At the r2SCAN with HSE06 band edges level, a $\mathrm{Zr_{Al}}$ center in ordered Ga$_{0.875}$Al$_{0.125}$As (#216) (chemically ordered alloy) (remark: this method missed its lab check on levels) shows a ZPL for capture of a valence-band hole (initial charge state 0) of 1.12 eV, a relaxation energy for hole capture in charge state 0 of 0.08 eV and a PL band width W(300 K) for hole capture by the 0 state of 0.15 eV.
According to r2SCAN with HSE06 band edges, a $\mathrm{Cr_{Zn}}$ center in ordered Mg$_{0.25}$Zn$_{0.75}$Se (#215) (chemically ordered alloy) (remark: this method missed its lab check on levels) has a ZPL of the conduction-band-to-defect transition (initial charge state +1) of 1.72 eV, a d$_{FC}$ (electron capture, initial charge state +1) of 0.34 eV, an average vibrational quantum for electron capture by a centre of charge +1 of 24 meV, a Huang–Rhys factor S (lower bound, electron capture, q = +1) of 13.9, a classical NMP barrier (e⁻ capture, initial charge state +1) of 1.43 eV and a full width at half maximum of the emission band at 300 K for electron capture at charge +1 of 0.32 eV.
At the r2SCAN+rVV10 with HSE06 band edges level, a $\mathrm{Pd_{i}}$ center in 1T-HfS$_2$ (remark: a lower state may be missing; a charge may not be stable) shows a ZPL of the conduction-band-to-defect transition (initial charge state +1) of 1.11 eV, a d$_{FC}$ (electron capture, initial charge state +1) of 0.56 eV and a full width at half maximum of the emission band at 300 K for electron capture at charge +1 of 0.41 eV.
At the r2SCAN with HSE06 band edges level, a $\mathrm{Pd_{B}}$ center in Al$_7$BN$_8$ (#8) (chemically ordered alloy) shows a ZPL of the conduction-band-to-defect transition (initial charge state 0) of 2.92 eV, a d$_{FC}$ (electron capture, initial charge state 0) of 0.57 eV, an average vibrational quantum for electron capture by a centre of charge 0 of 82 meV, a Huang–Rhys factor S (lower bound, electron capture, q = 0) of 7.0, a classical NMP barrier (e⁻ capture, initial charge state 0) of 2.40 eV and a full width at half maximum of the emission band at 300 K for electron capture at charge 0 of 0.53 eV.
At the DD-RSH-CAM level, a $\mathrm{Au_{Zr}}$ center in ordered Hf$_{0.5}$Zr$_{0.5}$O$_2$ (#65) shows a ZPL of the conduction-band-to-defect transition (initial charge state -1) of 3.27 eV, a d$_{FC}$ (electron capture, initial charge state -1) of 1.59 eV, an average vibrational quantum for electron capture by a centre of charge -1 of 78 meV, a Huang–Rhys factor S (lower bound, electron capture, q = -1) of 20.3, a classical NMP barrier (e⁻ capture, initial charge state -1) of 0.45 eV and a luminescence band maximum for radiative capture of an electron by the defect with charge -1 of 1.68 eV.
At the DD-RSH-CAM level, a $\mathrm{C_{i}}$ center in ordered Ga$_{0.5}$Al$_{0.5}$Sb (#115) (chemically ordered alloy) (remark: a lower state may be missing; a charge may not be stable; this method missed its lab check on levels) shows a ZPL for capture of a valence-band hole (initial charge state -1) of 0.79 eV.
At the r2SCAN+rVV10 with HSE06 band edges level, Ti on Al's site in Al4Sb3As (P-43m) (an ordered alloy) (remark: this method missed its lab check on levels) shows a ZPL of the conduction-band-to-defect transition (initial charge state +1) of 0.86 eV.
At the DD-RSH-CAM level, a $\mathrm{Pt_{La}}$ center in C-type La$_2$O$_3$ (Wyckoff position 24d, coordinated by 6 O at an average distance of 2.45 Å) shows a ZPL of the conduction-band-to-defect transition (initial charge state 0) of 3.59 eV, a d$_{FC}$ (electron capture, initial charge state 0) of 1.57 eV, a luminescence band maximum for radiative capture of an electron by the defect with charge 0 of 2.02 eV and a full width at half maximum of the emission band at 300 K for electron capture at charge 0 of 0.79 eV.
According to HSE06, Re on In's site in InAlP2 (P-4m2) has a ZPL of the conduction-band-to-defect transition (initial charge state +1) of 1.49 eV, a d$_{FC}$ (electron capture, initial charge state +1) of 0.11 eV, a luminescence band maximum for radiative capture of an electron by the defect with charge +1 of 1.38 eV and a full width at half maximum of the emission band at 300 K for electron capture at charge +1 of 0.17 eV.
According to HSE06, a $\mathrm{Co_{Zn}}$ center in ordered Mg$_{0.5}$Zn$_{0.5}$O (#26) (chemically ordered alloy) (remark: this method missed its lab check on levels) has a ZPL of the conduction-band-to-defect transition (initial charge state +1) of 2.30 eV, a d$_{FC}$ (electron capture, initial charge state +1) of 1.04 eV, an average vibrational quantum for electron capture by a centre of charge +1 of 77 meV, a Huang–Rhys factor S (lower bound, electron capture, q = +1) of 13.6, a classical NMP barrier (e⁻ capture, initial charge state +1) of 0.38 eV and a luminescence band maximum for radiative capture of an electron by the defect with charge +1 of 1.26 eV.
At the r2SCAN with HSE06 band edges level, a $\mathrm{Bi_{Ca}}$ center in cubic CaF$_2$ shows a ZPL for capture of a valence-band hole (initial charge state -1) of 7.01 eV, a relaxation energy for hole capture in charge state -1 of 1.97 eV and a PL band width W(300 K) for hole capture by the -1 state of 0.80 eV.
At the r2SCAN with HSE06 band edges level, a $\mathrm{Ti_{i}}$ center in C-type Dy$_2$O$_3$ (remark: a lower state may be missing; an unsure finite-size correction) shows a ZPL of the conduction-band-to-defect transition (initial charge state +4) of 2.87 eV, a d$_{FC}$ (electron capture, initial charge state +4) of 1.23 eV and a full width at half maximum of the emission band at 300 K for electron capture at charge +4 of 0.74 eV.
At the r2SCAN+rVV10 with HSE06 band edges level, Ge on Se's site in orthorhombic Sb2Se3 (Pnma) (on the 4c site with 3 Sb neighbours at a mean 2.87 Å) shows a ZPL for capture of a valence-band hole (initial charge state +3) of 0.75 eV, a relaxation energy for hole capture in charge state +3 of 0.41 eV, a ⟨ħω⟩ (h⁺ capture, initial q = +3) of 14 meV, a lower bound on the Huang–Rhys factor S for hole capture in charge state +3 of 29.3 and a crossing-point barrier for nonradiative multiphonon hole capture by the center in charge state +3 of 0.07 eV.
According to HSE06, a $\mathrm{Pd_{Al}}$ center in ordered In$_{0.25}$Al$_{0.75}$As (#215) (chemically ordered alloy) has a ZPL of the conduction-band-to-defect transition (initial charge state 0) of 1.32 eV, a d$_{FC}$ (electron capture, initial charge state 0) of 0.19 eV, an average vibrational quantum for electron capture by a centre of charge 0 of 24 meV, a Huang–Rhys factor S (lower bound, electron capture, q = 0) of 8.0, a classical NMP barrier (e⁻ capture, initial charge state 0) of 1.64 eV and a luminescence band maximum for radiative capture of an electron by the defect with charge 0 of 1.13 eV.
At the DD-RSH-CAM level, a $\mathrm{Ti_{i}}$ center in ordered Mg$_{0.125}$Zn$_{0.875}$Se (#216) (chemically ordered alloy) (remark: a lower state may be missing; this method missed its lab check on levels) shows a ZPL for capture of a valence-band hole (initial charge state +1) of 2.22 eV, a relaxation energy for hole capture in charge state +1 of 0.28 eV, a ⟨ħω⟩ (h⁺ capture, initial q = +1) of 27 meV, a lower bound on the Huang–Rhys factor S for hole capture in charge state +1 of 10.5, a crossing-point barrier for nonradiative multiphonon hole capture by the center in charge state +1 of 3.34 eV and an emission peak energy for radiative hole capture in charge state +1 of 1.94 eV.
At the DD-RSH-CAM level, a $\mathrm{Au_{i}}$ center in zinc-blende GaSb (#216) (remark: an unsure finite-size correction; a lower state may be missing; a charge may not be stable; this method missed its lab check on levels) shows a ZPL for capture of a valence-band hole (initial charge state 0) of 0.78 eV.
At the r2SCAN with HSE06 band edges level, a $\mathrm{Cr_{Al}}$ center in YAG (Al$_5$Y$_3$O$_{12}$) (#230) (16a site, CN = 6 (O), d$_{avg}$ = 1.92 Å) (remark: this method missed its lab check on levels) shows a ZPL of the conduction-band-to-defect transition (initial charge state +1) of 4.20 eV, a d$_{FC}$ (electron capture, initial charge state +1) of 0.96 eV, an average vibrational quantum for electron capture by a centre of charge +1 of 86 meV, a Huang–Rhys factor S (lower bound, electron capture, q = +1) of 11.2, a classical NMP barrier (e⁻ capture, initial charge state +1) of 2.72 eV and a full width at half maximum of the emission band at 300 K for electron capture at charge +1 of 0.70 eV.
According to HSE06, Rh on In's site in InAl3P4 (P-43m) (an ordered alloy) has a ZPL of the conduction-band-to-defect transition (initial charge state 0) of 1.22 eV, a d$_{FC}$ (electron capture, initial charge state 0) of 0.26 eV, an average vibrational quantum for electron capture by a centre of charge 0 of 37 meV, a Huang–Rhys factor S (lower bound, electron capture, q = 0) of 7.2, a classical NMP barrier (e⁻ capture, initial charge state 0) of 0.87 eV and a luminescence band maximum for radiative capture of an electron by the defect with charge 0 of 0.96 eV.
At the HSE06 level, a $\mathrm{K_{Y}}$ center in rhombohedral YOF (#166) (remark: a charge may not be stable) shows a ZPL of the conduction-band-to-defect transition (initial charge state -1) of 5.03 eV, a d$_{FC}$ (electron capture, initial charge state -1) of 1.46 eV, an average vibrational quantum for electron capture by a centre of charge -1 of 43 meV, a Huang–Rhys factor S (lower bound, electron capture, q = -1) of 34.2, a classical NMP barrier (e⁻ capture, initial charge state -1) of 2.18 eV and a luminescence band maximum for radiative capture of an electron by the defect with charge -1 of 3.57 eV.
At the HSE06 level, a $\mathrm{Co_{Mg}}$ center in ordered Mg$_{0.75}$Cd$_{0.25}$Te (#215) (chemically ordered alloy) (remark: this method missed its lab check on levels) shows a ZPL for capture of a valence-band hole (initial charge state -1) of 2.28 eV, a relaxation energy for hole capture in charge state -1 of 0.20 eV, a ⟨ħω⟩ (h⁺ capture, initial q = -1) of 24 meV, a lower bound on the Huang–Rhys factor S for hole capture in charge state -1 of 8.6, a crossing-point barrier for nonradiative multiphonon hole capture by the center in charge state -1 of 5.31 eV and an emission peak energy for radiative hole capture in charge state -1 of 2.08 eV.
According to HSE06, a $\mathrm{Co_{C}}$ center in Si$_2$CN$_4$ (#41) (remark: this method missed its lab check on levels) has a ZPL of the conduction-band-to-defect transition (initial charge state 0) of 2.96 eV, a d$_{FC}$ (electron capture, initial charge state 0) of 0.75 eV, an average vibrational quantum for electron capture by a centre of charge 0 of 99 meV, a Huang–Rhys factor S (lower bound, electron capture, q = 0) of 7.6, a classical NMP barrier (e⁻ capture, initial charge state 0) of 1.62 eV and a luminescence band maximum for radiative capture of an electron by the defect with charge 0 of 2.20 eV.
At the HSE06 level, a $\mathrm{C_{O}}$ center in alpha-NbO$_2$ (16f Wyckoff site, 3 Nb neighbours, mean distance 2.04 Å) (remark: a lower state may be missing; a charge may not be stable) shows a ZPL for capture of a valence-band hole (initial charge state -1) of 0.99 eV, a relaxation energy for hole capture in charge state -1 of 0.60 eV, a ⟨ħω⟩ (h⁺ capture, initial q = -1) of 63 meV, a lower bound on the Huang–Rhys factor S for hole capture in charge state -1 of 9.6 and a crossing-point barrier for nonradiative multiphonon hole capture by the center in charge state -1 of 0.06 eV.
At the DD-RSH-CAM level, a $\mathrm{B_{P}}$ center in ordered Ga$_{0.25}$Al$_{0.75}$P (#215) (chemically ordered alloy) shows a ZPL of the conduction-band-to-defect transition (initial charge state -1) of 1.16 eV, a d$_{FC}$ (electron capture, initial charge state -1) of 0.36 eV, an average vibrational quantum for electron capture by a centre of charge -1 of 46 meV, a Huang–Rhys factor S (lower bound, electron capture, q = -1) of 7.7, a classical NMP barrier (e⁻ capture, initial charge state -1) of 0.46 eV and a luminescence band maximum for radiative capture of an electron by the defect with charge -1 of 0.81 eV.
At the HSE06 level, a $\mathrm{Ru_{i}}$ center in Te-I (remark: an unsure finite-size correction; a lower state may be missing; a charge may not be stable; this method missed its lab check on levels) shows a ZPL for capture of a valence-band hole (initial charge state 0) of 0.36 eV, a relaxation energy for hole capture in charge state 0 of 0.07 eV, an emission peak energy for radiative hole capture in charge state 0 of 0.29 eV and a PL band width W(300 K) for hole capture by the 0 state of 0.14 eV.
At the HSE06 level, a $\mathrm{Ir_{Al}}$ center in B3 AlP shows a ZPL of the conduction-band-to-defect transition (initial charge state +1) of 1.30 eV, a d$_{FC}$ (electron capture, initial charge state +1) of 0.25 eV, an average vibrational quantum for electron capture by a centre of charge +1 of 36 meV, a Huang–Rhys factor S (lower bound, electron capture, q = +1) of 6.9, a classical NMP barrier (e⁻ capture, initial charge state +1) of 1.11 eV and a luminescence band maximum for radiative capture of an electron by the defect with charge +1 of 1.06 eV.
At the DD-RSH-CAM level, a $\mathrm{Gd_{Be}}$ center in α-BeO (remark: the carriers may be the host's own; this method missed its lab check on levels) shows a ZPL for capture of a valence-band hole (initial charge state 0) of 9.05 eV, a relaxation energy for hole capture in charge state 0 of 1.13 eV, a ⟨ħω⟩ (h⁺ capture, initial q = 0) of 107 meV, a lower bound on the Huang–Rhys factor S for hole capture in charge state 0 of 10.6, a crossing-point barrier for nonradiative multiphonon hole capture by the center in charge state 0 of 13.83 eV and an emission peak energy for radiative hole capture in charge state 0 of 7.91 eV.
At the HSE06 level, a $\mathrm{Fe_{i}}$ center in rhombohedral TiBaO$_3$ (#160) (remark: a lower state may be missing; this method missed its lab check on levels) shows a ZPL for capture of a valence-band hole (initial charge state +2) of 2.74 eV, a relaxation energy for hole capture in charge state +2 of 1.24 eV, a ⟨ħω⟩ (h⁺ capture, initial q = +2) of 66 meV, a lower bound on the Huang–Rhys factor S for hole capture in charge state +2 of 18.7, a crossing-point barrier for nonradiative multiphonon hole capture by the center in charge state +2 of 0.45 eV and an emission peak energy for radiative hole capture in charge state +2 of 1.49 eV.
According to DD-RSH-CAM, a $\mathrm{P_{Zn}}$ center in zinc-blende ZnS (#216) has a ZPL for capture of a valence-band hole (initial charge state 0) of 2.37 eV, a relaxation energy for hole capture in charge state 0 of 1.08 eV, a ⟨ħω⟩ (h⁺ capture, initial q = 0) of 18 meV, a lower bound on the Huang–Rhys factor S for hole capture in charge state 0 of 59.2, a crossing-point barrier for nonradiative multiphonon hole capture by the center in charge state 0 of 0.39 eV and an emission peak energy for radiative hole capture in charge state 0 of 1.29 eV.
At the r2SCAN with HSE06 band edges level, a $\mathrm{Pd_{Sn}}$ center in SnZn$_2$O$_4$ (#91) shows a ZPL of the conduction-band-to-defect transition (initial charge state +1) of 2.39 eV, a d$_{FC}$ (electron capture, initial charge state +1) of 0.30 eV and a full width at half maximum of the emission band at 300 K for electron capture at charge +1 of 0.29 eV.
At the DD-RSH-CAM level, a $\mathrm{Ru_{Si}}$ center in zircon-type ZrSiO$_4$ shows a ZPL for capture of a valence-band hole (initial charge state -1) of 4.43 eV, a relaxation energy for hole capture in charge state -1 of 1.01 eV, a ⟨ħω⟩ (h⁺ capture, initial q = -1) of 88 meV, a lower bound on the Huang–Rhys factor S for hole capture in charge state -1 of 11.6, a crossing-point barrier for nonradiative multiphonon hole capture by the center in charge state -1 of 2.87 eV and an emission peak energy for radiative hole capture in charge state -1 of 3.41 eV.
According to HSE06, Gd on Sc's site in ScAl7N8 (Cm) (an ordered alloy) has a ZPL of the conduction-band-to-defect transition (initial charge state +1) of 4.76 eV, a d$_{FC}$ (electron capture, initial charge state +1) of 0.78 eV, an average vibrational quantum for electron capture by a centre of charge +1 of 71 meV, a Huang–Rhys factor S (lower bound, electron capture, q = +1) of 11.0, a classical NMP barrier (e⁻ capture, initial charge state +1) of 5.13 eV and a luminescence band maximum for radiative capture of an electron by the defect with charge +1 of 3.99 eV.
At the DD-RSH-CAM level, a $\mathrm{Bi_{Cd}}$ center in zinc-blende CdTe (#216) shows a ZPL for capture of a valence-band hole (initial charge state 0) of 1.68 eV, a relaxation energy for hole capture in charge state 0 of 0.62 eV, a ⟨ħω⟩ (h⁺ capture, initial q = 0) of 9 meV, a lower bound on the Huang–Rhys factor S for hole capture in charge state 0 of 73.1, a crossing-point barrier for nonradiative multiphonon hole capture by the center in charge state 0 of 0.45 eV and an emission peak energy for radiative hole capture in charge state 0 of 1.06 eV.